Crystal & Space group & System & Functional & Remark & Surface energy [J/m2] & observed \\
\hline
Mg2SSe & R-3m & (11-20) surface, 9.4 Å film & DFT (r2SCAN) & doubtful: it includes the strain energy of another functional's geometry & 0.93 & - \\
cinnabar CdTe & P3$_{1}$21 & (10$\bar{1}$0) slab, 5.2 Å film & PBE+D3(BJ) & doubtful: it includes the strain energy of another functional's geometry & 0.31 & - \\
rock-salt LiCl & Fm-3m & (110) surface, 8.9 Å film & SevenNet-0 (machine-learned potential) & - & 0.33 & - \\
wurtzite GaAs & P63mc & (10-10) surface, 13.7 Å film & DFT (LDA) & - & 0.68 & GaAs (F-43m): surface energy 0.87 J/m² ((110) face, fracture energy, fracture experiments) \\
cinnabar HgTe & P3$_{1}$21 & (10$\bar{1}$0) slab, 5.5 Å film & PET-OMAD-S (machine-learned potential) & - & 0.36 & - \\
wurtzite InN & P6$_{3}$mc & (11$\bar{2}$0) slab, 7.1 Å film & DFT (PBE) & doubtful: it includes the strain energy of another functional's geometry & 1.28 & - \\
fluorite-type LaH2 & Fm-3m & (110) surface, 4.0 Å film & revPBE+D3(BJ) & - & 1.13 & - \\
ZrTi4N5 & I4/m & (001) surface, 4.3 Å film & DFT (PBEsol) & - & 1.52 & - \\
D019 Ti3In & P63/mmc & (0001) surface, 9.5 Å film & DFT (LDA) & doubtful: it includes the strain energy of another functional's geometry & 1.96 & - \\
monoclinic ordered NiGe$_{0.5}$Si$_{0.5}$ & P2$_{1}$ & (100) slab, 9.2 Å film & MACE-MPA-0 (machine-learned potential) & - & 0.72 & - \\
trigonal Ge$_{2}$SeSnTe$_{2}$ & P3m1 & (11$\bar{2}$0) slab, 6.4 Å film & DFT (PBE) & doubtful: the cell's symmetry or starting geometry may have kept it from a lower structure & 0.32 & - \\
vacancy-ordered double perovskite Cl$_{6}$Cs$_{2}$Te & - & (111) slab, 6.2 Å film & PET-MAD-S 1.6 (machine-learned potential) & - & 0.09 & - \\